Calculated properties

[r2SCAN] a-SiO2 bearing 4.1 Si–CH3 groups per nm², one impact of a neutral 25 eV Kr atom, incident along the normal, aimed at a point 0.1 Å from the highest Si atom, on a line that passes 1.28 Å from H 1.7 Å above the top and 1.40 Å from C 0.8 Å above the top, slab at 0 K, at the moment of the greatest force on the projectile (remark: not checked against measurements; one trajectory, not a mean; a learned potential made the glass): potential energy relative to the slab at rest and the projectile at infinity = 11.42 eV
[RPBE//r²SCAN+rVV10] β-ZrF4(-111), ligand transfer F* + Al(C2H5)3 → C2H5* + AlF(C2H5)2, which hands C2H5 to a top Zr atom (originally bonded to 6 F), 1.80 nm² cell (remark: not checked against measurements): adsorption energy of the reactant in the initial state, negative when bound = 0.29 eV, overall reaction energy, separated reactants to separated products = 0.43 eV, ΔE_rxn (separated reactants → adsorbed products, before desorption) = 0.59 eV, ΔE_des of the gaseous product = -0.15 eV
[r²SCAN+rVV10] wurtzite AlN(0001) film sandwiched between two W(110) electrodes under short-circuit boundary conditions, 8 cation planes thick, bcc W strained to fit the film, abrupt single-domain model, polarized from bottom to top, with one N vacancy in the outermost layer at the top interface, one per 42 Å², neutral cell, planes counted from the interface that the polarization points away from (remark: not checked against measurements): cation ⟨q_Bader⟩ in cation layer 7 = 2.26 e, cation ⟨q_Bader⟩ in cation layer 8 = 1.92 e
[ωB97M-V/SMD//B3LYP-D4] the fourth transition state in the aqueous cleavage of the Si-O bond of SiF2-O in the ring SiF2O(SiH2O) (a cluster model of strained SiO2) by H3PO4, 3 further explicit waters, etchant at 1 mol/L, associative path; at this point: H transfer: Wiberg bond order between the central Si and the leaving O = 0.45, IAO atomic charge at the Si centre = 1.92 e, net atomic charge of the leaving O from IAO population analysis = -0.93 e
[DD-PBE0 on HSE06 geometries] m-HfO2, complex formed by Lu substituting for Hf and Si substituting for Hf, charge 0, spin 1/2, about C1 symmetry, nucleus: O with 1 Si at 1.74 Å, 1 Hf at 2.24 Å and 1 Lu at 2.85 Å, 2.12 Å from the atom with the most spin (remark: a lower, rearranged state exists): isotropic hyperfine interaction with the oxygen-17 nucleus = -64.6 MHz, anisotropic part b of the ¹⁷O hyperfine interaction (A∥ = a_iso + 2b) = -77.6 MHz, ¹⁷O C_Q = 8.29 MHz, site spin magnetisation (Voronoi-cell integration) = 0.477 electrons
[DD-PBE0 on HSE06 geometries] ordered Hf0.5Zr0.5O2 (space group No. 7), complex formed by C substituting for O and La substituting for Zr, polar orthorhombic phase, Hf and Zr in alternate (001) planes, charge 0, spin 1/2, on the O site with 1 Hf and 2 Zr at a mean 2.11 Å, about C1 symmetry, nucleus: La with 7 O at 2.33 to 2.97 Å and 1 C at 2.53 Å, part of the defect, 2.53 Å from the atom with the most spin: site spin magnetisation (Voronoi-cell integration) = 0.022 electrons
[PBEsol on rescaled r²SCAN geometries] Pt-Al compound PtAl2 (space group No. 225), freestanding (100) thin film (t = 0.79 nm), 5 atomic layers thick, Al-terminated top and bottom, current in the [001] direction at 300 K (remark: not checked against measurements): Sharvin conductance per unit width with E_F shifted by -0.2 eV = 7.92 G₀/nm, Sharvin conductance per unit width with E_F shifted by -0.1 eV = 8.33 G₀/nm, Sharvin conductance per unit width with E_F shifted by +0.1 eV = 8.53 G₀/nm, Sharvin conductance per unit width with E_F shifted by +0.2 eV = 8.42 G₀/nm
[DD-PBE0] fluorine incorporated in place of oxygen in an amorphous Ga-Zn-O network (Ga-to-Zn ratio of 5 to 1), at an O site with original bond lengths of 1.80 and 1.83 Å (Ga–O) and 2.03 Å (Zn–O) (remark: a learned potential made the glass; not checked against measurements; one site in one model): Fermi level, counted upwards from the conduction band minimum, at which the ion takes two electrons and parts into a neutral O vacancy and a distant ion (charge +1) = -0.69 eV
[HSE06//r²SCAN+rVV10] clean GaAs(110) surface after uptake of 4.4 H atoms/nm², removal of one surface atom as AsH3(g), in-plane supercell area: 1.35 nm2 (remark: not checked against measurements; an upper bound): E_rem, lowest value among the sites found, any ligands sourced from the surface = 2.45 eV
[LAK on r²SCAN geometries] melt-quenched amorphous InGaZnO4 (quench rate 3 K/ps), O atom (bonded to 4 In; 2.65 Å from the defect) at an O vacancy with one H 3.6 Å away (charge -1; as H on metal; the missing O was bonded to 2 In and 1 Zn; the metals nearest to the vacant site are Zn at 1.4 Å, Ga at 1.5 Å, In at 2.4 Å, Zn at 2.9 Å and Zn at 3.5 Å) (remark: such values missed their lab check; a learned potential made the glass; metals trap two of the electrons, and in HSE06 such forms are almost never as stable as charge +1): nuclear quadrupole coupling constant C_Q of ¹⁷O = -2.23 MHz
[r2SCAN] amorphous Ga-Zn-O with Ga:Zn = 1:5, O atom (bonded to 4 Zn; 3.81 Å from the defect) at interstitial H (charge -1; as a hydroxyl; nearest metals Ga at 2.4 Å, Zn at 2.4 Å, Zn at 2.8 Å, Zn at 3.0 Å and Zn at 3.1 Å) (remark: not checked against measurements; a learned potential made the glass; metals trap two of the electrons, and in HSE06 such forms are almost never as stable as charge +1; includes a lasting rearrangement of the glass; without the cell's charged background, about 0.2 eV higher per unit of positive charge; with the core hole its sign may differ): O 1s XPS binding energy shift (initial-state approximation) referenced to the mean of all O sites in the defect-free film = -0.18 eV, O 1s BE shift (initial state only, same atom, defective minus pristine) = -0.14 eV
[r²SCAN+rVV10] a shorted capacitor of wurtzite AlN (0001) between Ti-ended TiN(111) electrodes, 8 cation planes thick, rock-salt TiN strained to fit the film, abrupt single-domain model, with 1/3 N removed for each outermost cation at its top interface, polarized toward the top interface (remark: not checked against measurements; includes any change in the interface's reconstruction): energy change from the stoichiometric interface (relative to N2 at 0 K, uncorrected) = 4.30 eV per N removed
[CCSD(T)//ωB97X-D3(BJ)] the gas-phase oxidative addition IrH(CO)3 + CH3CH2I → IrH(C2H5)I(CO)3 (remark: the same calculation in ωB97M-V missed its lab check on activation energies; backside and radical paths weren't searched; its basis overbinds saddles with such heavy atoms, so the barrier is probably too low): ΔH‡ (298 K, singlet path, vs. separated reactants) = 100.8 kJ/mol
[r²SCAN+rVV10] single tungsten adatom on Ta(110) whose surface layer is a quarter Sb (remark: the added element's arrangement is assumed): nearest-neighbor Ta distance at the saddle point of the minimum-barrier hop = 2.35 Å, z_TS − z_top(clean) for the lowest-barrier hop = 1.27 Å, Bader charge at the saddle point of the lowest-barrier hop = -0.33 e, abs(m_s) of the adatom from Hirshfeld partitioning, saddle point of the lowest-barrier hop = 0.00 μB
[transition-state theory with Eckart tunneling on CCSD(T)//ωB97X-D3(BJ)] the gas-phase protolysis HfF4 + CH3CH(CH3)OH → Hf(CH3CH(CH3)O)F3 + HF (remark: the same calculation in ωB97M-V missed its lab check on rates; overstated, as the saddle lies below the reactants; its basis overbinds saddles with such heavy atoms, so the barrier is probably too low): log10 of the high-pressure-limit rate constant (cm³ molecule⁻¹ s⁻¹) at 100 °C = -12.9, log10 of the high-pressure-limit rate constant (cm³ molecule⁻¹ s⁻¹) at 200 °C = -13.2, log10 of the high-pressure-limit rate constant (cm³ molecule⁻¹ s⁻¹) at 300 °C = -13.5, log10 of the high-pressure-limit rate constant (cm³ molecule⁻¹ s⁻¹) at 400 °C = -13.7
[HSE06] an O vacancy near the interface of HfO2 on GaN(0001), 3.0 Å into the amorphous HfO2 from interface 1, the Ga face, (0001), of GaN against HfO2, at a site bonded to 3 Hf (remark: one site in one model; one charge is only metastable; the glass itself may hold the carrier; includes a wider rearrangement of the stack; the defect moves or rebonds away from this site; a lower structure may be missing; this method missed its lab check): Fermi level position above the GaN VBM where the stable charge state changes between +2 and +1 = 3.93 eV, E_C − E_t (+2/+1, GaN) = -0.72 eV, trap energy E_T − E_V for the +2/+1 transition, with respect to the a-HfO2 valence band = 4.83 eV, trap depth below the conduction band of amorphous HfO2, +2/+1 transition = 0.72 eV
[PBEsol on HSE06 geometries] C (space group Fd-3m), Be on C's site next to Be on C's site, charge 0, spin 1, about C3v symmetry, nucleus: C with 4 C at 1.51 to 1.55 Å, 1.51 Å from the atom with the most spin, mean of 3 alike: carbon-13 contact hyperfine coupling = -3.64 MHz, dipolar ¹³C hyperfine coupling constant T (A∥ = a_iso + 2T) = 0.70 MHz, site spin magnetisation (Voronoi-cell integration) = 0.005 electrons
[r²SCAN-D4//ωB97X-D3(BJ)] reactant complex of the gas-phase abstraction MoH2(EtCp)2 + NH2 → MoH(EtCp)2 + NH3, doublet state (remark: not checked against measurements): relative enthalpy ΔH at 298 K (isolated reactants taken as zero) = -13.5 kJ/mol
[rev-vdW-DF2] solid Lu(C13H28N3)3 (C13H28N3 has SMILES CC(C)N=C([N-]C(C)C)N(C(C)C)C(C)C), molecular crystal, space group P21/c, 4 formula units per primitive cell, hypothetical packing copied from the Ce analogue: D_calc = 1.269 g/cm^3, unique-axis length = 19.649 Å
[BEEF-vdW on rev-vdW-DF2 geometries] bare α-Al2O3(1-102) slab, ordered monolayer of the amine C4H11N (R-NH2 → RNH2*, R = butyl), 2.74 × 10¹⁴ molecules/cm², 2 per cell (remark: not checked against measurements): ΔE_rxn per molecule (vs uncoated surface + gas, negative if favourable) = -1.60 eV
[rev-vdW-DF2] cyclo[C(CHCH2)CH(O)CHCHCH](ads) on Rh(100): d(C_ads–Rh_surf), shortest = 2.11 Å, d(O_ads–Rh_surf), shortest = 1.96 Å, longest carbon-carbon bond length in the adsorbate = 1.55 Å, internal C-O bond length of the adsorbate = 1.39 Å
[r2SCAN] amorphous In-Zn-O with In:Zn = 2:1, O atom (bonded to 3 In; 2.74 Å from the defect) at interstitial H (charge +1; as a hydroxyl; nearest metals In at 2.6 Å, In at 2.6 Å, In at 2.6 Å, In at 2.7 Å and Zn at 2.8 Å) (remark: such values missed their lab check; a learned potential made the glass; includes a lasting rearrangement of the glass): nuclear quadrupole coupling constant C_Q of ¹⁷O = 4.93 MHz, η_Q = 0.30
[r²SCAN with semicore states] amorphous In-Ga-O with In:Ga = 2:1, O atom (bonded to 1 In and 2 Ga at 1.85 to 2.17 Å), quenched, defect-free, sample ID 6 (remark: such values missed their lab check; a learned potential made the glass): nuclear quadrupole coupling constant C_Q of ¹⁷O = 5.85 MHz
[HSE06] cubic Y2O3 (space group Ia-3), Bi on Y's site, on the Y site with 6 O neighbours at a mean 2.28 Å, net spin 1 μB at charge -1 and 0 μB at charge -2, in a metastable form at charge -1 (remark: one charge is never the lowest (negative U); the host also self-traps holes; such barriers missed their lab check, and real ones can be far lower): nonradiative hole capture barrier in the Marcus approximation, charge state -2 before capture = 2.27 eV
[optB86b-vdW on r²SCAN geometries] niobium nitride (NbN) (space group No. 187), Fe substituting for N, chemical potentials bounded by the elemental phases or spontaneous vacancy formation, competing compounds not considered (remark: not checked against measurements): Fe impurity formation energy in the Nb-rich limit, referenced to bulk Fe = 5.57 eV, Fe impurity formation energy in the N-rich limit, referenced to bulk Fe = 8.24 eV
[LAK on r²SCAN geometries] amorphous indium gallium zinc oxide with an atomic ratio of In:Ga:Zn = 1:3:2, O atom (bonded to 2 Ga and 1 Zn; 2.42 Å from the defect) at an O vacancy with one H 2.5 Å away (charge -1; as H on metal; the missing O was bonded to 2 In, 1 Ga and 1 Zn; the metals nearest to the vacant site are In at 1.8 Å, In at 1.9 Å, Ga at 2.3 Å, Zn at 2.5 Å and Zn at 3.7 Å) (remark: such values missed their lab check; a learned potential made the glass; metals trap two of the electrons, and in HSE06 such forms are almost never as stable as charge +1): nuclear quadrupole coupling constant C_Q of ¹⁷O = 4.96 MHz
[rev-vdW-DF2] reaction Ru(tmm)(CO)3(g) + 11 H2O(g) → Ru(s) + 7 CO2(g) + 14 H2(g), tmm: trimethylenemethane (remark: this method missed its lab check, putting depositions too far uphill): electronic energy change of the reaction, ΔE = 3.61 eV, reaction Gibbs energy at 200 °C with all gaseous species at partial pressures of 1 bar = -3.24 eV, reaction Gibbs energy at 300 °C with all gaseous species at partial pressures of 1 bar = -4.16 eV, reaction Gibbs energy at 400 °C with all gaseous species at partial pressures of 1 bar = -5.12 eV
[TASK] O vacancy with 2 N in place of 2 O beside it near the interface of amorphous Al2O3 on amorphous SiO2, d_int = 0.6 Å (in a-Al2O3, from interface #1) (remark: one site in one model; a metastable level in HSE06; a nearby site is lower; a lower state of another sort isn't counted; includes a wider rearrangement of the stack; the same calculation in HSE06 missed its lab check): trap energy E_T − E_V for the +2/+1 transition, with respect to the a-Al2O3 valence band = 1.89 eV
[HISS] interstitial C near the SiO2/4H-SiC interfaces on both polar faces (model 3), 4.9 Å into the amorphous SiO2 from interface 1, the Si face, (0001), of 4H-SiC against SiO2, bonded to 1 O + 1 Si at charge +2, bonded to 1 O + 2 Si at charge -1, Fermi level at the VBM of 4H-SiC, against graphite (remark: one site in one model; includes a wider rearrangement of the stack; not checked against measurements): E^f (q = 0) = 5.03 eV, E^f (q = -1) = 7.95 eV
[DD-PBE0 on HSE06 geometries] wurtzite GaN (space group No. 186), complex formed by Sc substituting for Ga and a Ga vacancy, charge -1, spin 1, about Cs symmetry, nucleus: Ga with 4 N at 1.92 to 1.95 Å, 1.92 Å from the atom with the most spin, mean of 2 alike: e²qQ/h for ⁶⁹Ga = 11.7 MHz, site spin magnetisation (Voronoi-cell integration) = -0.005 electrons
[PBEsol ΔSCF on r²SCAN+rVV10 geometries] (2×1)-reconstructed Si(100) surface with each dimer atom capped by one F, C atom (in C4F5; bonded to 2 F and C; C-F 1.31 Å, C-C 1.33 Å) of reacted hexafluorobutadiene (split into C4F5 (on Si) and F (on Si)), surface concentration Γ = 0.85 nm⁻² (remark: its lab check passed, but had no case like this; other products may be lower): binding energy E_b of the carbon 1s level with respect to the vacuum level of the surface without adsorbates (calibrated to one measured line) = 294.73 eV
[r²SCAN+rVV10] TiO2 in the rutile structure with Dy on 1 of the Ti sites and F on 1 of the O sites in 16 formula units, stress-free Cm structure, most stable atomic arrangement found, ideal rutile cell setting (a ≤ b) (remark: not checked against measurements; the rutile cell can't hold a distortion that may lower it; undoped rutile TiO2 comes out much too soft; includes local shifts around the defects): average polar displacement of Ti along a = 0.029 Å, mean Ti polar displacement along the b axis = 0.032 Å, mean polar displacement Δ_Ti along c = 0.000 Å